At the r2SCAN+D3(BJ) level, an ultrathin sheet of scandium(III) bromide (ScBr3) [R-3] (4 layers) shows an IP of 7.56 eV.